Simulation summary

We ran PBEsol on a Te atom occupying a S lattice site (site 4 of 4) in triclinic TlSbS2 (1 of 16 replaced) and found that its substitutional energy is 0.5 eV.
We ran HSE06 on In2Ga3N3As2(010) surface (Cm, #8) (5.4 Å thick) and found that its calculated Eg^dir is 1.487 eV.
We ran AM05 on a Bi atom occupying a Hg lattice site (site 1 of 2) in Cd3Hg2Zn2S7 (Cm, #8) (1 of 6 replaced) (remark: doubtful: it includes the strain energy of another functional's geometry) and found that its substitutional energy is 1.0 eV.
We ran vdW-DF3-opt2 on the (10-10) surface of Ni3Cu5In4 (P-3m1) (3.7 Å film) and found that its work function Φ is 4.3 eV.
We ran N12 on In substituting for Mg in MgCoAs (Pnma) (1 in 8) and found that its near-Fermi-level density of states (DOS, window half-width ≈ 0.4 eV) is 0.620 states/eV per atom, its degree of spin polarisation around EF is -0.07 %, its total spin magnetic moment of the cell is 2.509 μB and its maximum local spin moment is 0.340 μB.
When a sheet of ZrSn4S10 (C2/m) (2 layers) is calculated with EV93, the E_vac − E_VBM is 6.4 eV.
We ran LDA on a sheet of Sn2GeS2Se4 (C2/m, #12) (1L) and found that its E_vac − E_VBM is 6.1 eV.
When monoclinic HfO2(110) surface (10.8 Å thick) is calculated with r²SCAN+D3(BJ), the surface energy γ is 1.8 J/m^2.
When Mg2MnSe3(100) surface (Imm2, #44) (6.3 Å thick) is calculated with LDA (remark: not the ground state), the net magnetic moment μ is 0.8 μ_B/atom.
When BaIrGa2 (P63/mmc) is calculated with SG4 (remark: doubtful: it includes the strain energy of another functional's geometry), the ΔHf is -0.5 eV/atom.
We ran HSE06 on Ca2Pd2Ga(010) surface (C2/c, #15) (11.3 Å thick) and found that its work function Φ is 3.2 eV.
When Ba3Lu2O6(101) surface (I4/mmm, #139) (12.6 Å thick) is calculated with HISS+SOC, the calculated Eg^dir is 4.443 eV.
We ran r²SCAN+rVV10 on Fe6ZrGe4(0001) surface (R-3m, #166) (13.1 Å thick) (remark: not the ground state) and found that its surface energy γ is 1.8 J/m^2.
When Pb substituting for Al in MgV4AlC2 (P-6m2) (1 in 4) is calculated with r2SCAN, the unit cell dimension a is 2.949 Å, the length of lattice vector c is 13.58 Å, the ⟨d⟩ from the doped site to its 12 NNs is 2.878 Å and the volumetric strain based on volume per atom is 2.302 %.
When a Ni atom occupying a Ge lattice site in WGe2 (I4/mmm, #139) (25% Ni-doped) is calculated with LDA, the near-Fermi-level density of states (DOS, window half-width ≈ 0.4 eV) is 0.862 states/eV per atom.
When a sheet of YSiTe3 (P-31m, #162) (1L) is calculated with LDA+SOC, the calculated Eg^dir is 0.999 eV.